First-principles data

crystal	system	method	result
product complex of the gas-phase reaction SiCl3(CH2CH2CH3) + Si(OH)3(Si(OH)3) → Si(OH)3(SiCl2(CH2CH2CH3)) + SiCl(OH)3	singlet; second reactant: a molecular model of an oxygen vacancy, which is an Si-Si bond; surface modeled: silica	ωB97X-D3(BJ)	entropy change from the isolated reactants at 298 K and 1 bar -195.0 J/(mol K); sum of Hirshfeld charges on the atoms of the first reactant -0.11 e
the reactant complex of the gas-phase oxidative addition Ir(C2H4)(acac) + H2O → IrH(C2H4)(acac)(OH)	singlet; acac: acetylacetonate	ωB97X-D3(BJ)	entropy change from the isolated reactants at 298 K and 1 bar -143.9 J/(mol K); sum of Hirshfeld charges on the atoms of the first reactant -0.24 e
reactant complex of the gas-phase oxidative addition Ru(chd)(CO)2 + Si2H6 → Ru(SiH3)2(chd)(CO)2	singlet; chd: 1,3-cyclohexadiene	ωB97X-D3(BJ)	entropy change from the isolated reactants at 298 K and 1 bar -175.1 J/(mol K); Ru–H distance for the extra bond between the two reactants 1.65 angstrom; Mayer bond order of the additional Ru–H bond between the two reactants 0.54; sum of Hirshfeld charges on the atoms of the first reactant 0.18 e
WOCl4···SiF2 reactant complex on the gas-phase insertion pathway to WO(SiClF2)Cl3	spin singlet	ωB97X-D3(BJ)	entropy change from the isolated reactants at 298 K and 1 bar -153.5 J/(mol K); W–F distance for the extra bond between the two reactants 2.36 angstrom; Mayer bond order of the additional W–F bond between the two reactants 0.19; sum of Hirshfeld charges on the atoms of the first reactant 0.06 e
exit-channel complex of the gas-phase Ga(C2H5)3 + SiH2Cl2 → Ga(C2H5)2Cl + SiH2ClCH2CH3 ligand exchange	spin singlet	ωB97X-D3(BJ)	entropy change from the isolated reactants at 298 K and 1 bar -166.9 J/(mol K); Ga–Cl distance for the extra bond between the two reactants 2.68 angstrom; Mayer bond order of the additional Ga–Cl bond between the two reactants 0.22; sum of Hirshfeld charges on the atoms of the first reactant 0.08 e
product complex of the gas-phase protolysis Nb((CH3)3CN)(N(CH3)2)3 + HCOOH → Nb((CH3)3CN)(N(CH3)2)2(HCOO) + HN(CH3)2	spin singlet	ωB97X-D3(BJ)	entropy change from the isolated reactants at 298 K and 1 bar -187.0 J/(mol K); sum of Hirshfeld charges on the atoms of the first reactant 0.20 e
reactant-side complex on the gas-phase pathway from MoCl5 + SiH(OSiH3)3 to Mo(Si(OSiH3)3)Cl4 + HCl	doublet; second reactant: a molecular model of a hydride; surface modeled: silica	ωB97X-D3(BJ)	entropy change from the isolated reactants at 298 K and 1 bar -204.4 J/(mol K); Mo–O distance for the extra bond between the two reactants 2.27 angstrom; Mayer bond order of the additional Mo–O bond between the two reactants 0.24; sum of Hirshfeld charges on the atoms of the first reactant 0.01 e; net spin population on the first reactant fragment 0.98
gas-phase Ta(CH3)3Cl2···AlH3 adduct formed prior to ligand exchange to TaH(CH3)3Cl and AlH2Cl	spin singlet	ωB97X-D3(BJ)	entropy change from the isolated reactants at 298 K and 1 bar -159.4 J/(mol K); Ta–Al distance for the extra bond between the two reactants 2.84 angstrom; Mayer bond order of the additional Ta–Al bond between the two reactants 0.34; C–Al distance for the extra bond between the two reactants 2.10 angstrom; Mayer bond order of the additional C–Al bond between the two reactants 0.60; sum of Hirshfeld charges on the atoms of the first reactant 0.09 e
an intermediate of the gas-phase ligand exchange TaCl5 + AlH(CH3)2 → TaHCl4 + Al(CH3)2Cl	singlet, with both the old and the new bonds	ωB97X-D3(BJ)	entropy change from the isolated reactants at 298 K and 1 bar -169.4 J/(mol K); Ta–Al distance for the extra bond between the two reactants 3.11 angstrom; Mayer bond order of the additional Ta–Al bond between the two reactants 0.16; sum of Hirshfeld charges on the atoms of the first reactant 0.03 e
TaF5···SiCl2 reactant complex on the gas-phase insertion pathway to Ta(SiCl2F)F4	spin singlet	ωB97X-D3(BJ)	entropy change from the isolated reactants at 298 K and 1 bar -158.6 J/(mol K); Ta–Cl distance for the extra bond between the two reactants 2.47 angstrom; Mayer bond order of the additional Ta–Cl bond between the two reactants 0.66; sum of Hirshfeld charges on the atoms of the first reactant -0.05 e
reactant complex for the gas-phase reaction of SiCl3(CH2CH2CH3) with SiF(OH)(OSiH3)2 to give SiCl2(CH2CH2CH3)(OSiF(OSiH3)2) and HCl	singlet; second reactant: a molecular model of a silanol beside a fluoride; surface modeled: silica	ωB97X-D3(BJ)	entropy change from the isolated reactants at 298 K and 1 bar -197.9 J/(mol K); sum of Hirshfeld charges on the atoms of the first reactant 0.11 e
pre-reactive complex for the protonolysis reaction HfCl4 + HCOOH → Hf(HCOO)Cl3 + HCl in the gas phase	spin singlet	ωB97X-D3(BJ)	entropy change from the isolated reactants at 298 K and 1 bar -152.5 J/(mol K); sum of Hirshfeld charges on the atoms of the first reactant -0.19 e